Simulation summary

GGA-PBE gives TiSiC₂ in P6₃mc, No. 186 an average volume per atom of 12 A^3/atom.